crystal; symmetry; case; theory; WF [eV]
Ca5Al2; R-3m; (0001) surface; r²SCAN; 2.61
Hf5CuBi3; P63/mcm; (0001) surface; r²SCAN; 3.49